When the Ge_{Al}-Vac_{Al} complex in wurtzite aluminum nitride (charge -1, spin 1/2, about Cs symmetry, nucleus: Al with 4 N at 1.87 to 1.91 Å, 1.87 Å from the atom with the most spin) is calculated with DD-PBE0 on HSE06 geometries (remark: the isotropic part lacks core polarization), the isotropic ²⁷Al hyperfine coupling a is -28.6 MHz and the axial ²⁷Al hyperfine coupling b (A∥ = a + 2b) is 1.02 MHz.
When the Zn_{Al}-Zr_{Al} complex in sapphire (alumina) (charge -1, spin 1/2, about C1 symmetry, nucleus: Al with 6 O at 1.78 to 2.01 Å, 3.64 Å from the atom with the most spin) is calculated with r²SCAN on HSE06 geometries (remark: the isotropic part lacks core polarization), the isotropic ²⁷Al hyperfine coupling a is 28.4 MHz and the axial ²⁷Al hyperfine coupling b (A∥ = a + 2b) is 1.26 MHz.